Computed values

ScGaO3 (space group C2/m, #12), -2% uniaxial strain along [100] | DFT-PBEsol | volume per atom 11.7 Å³ per atom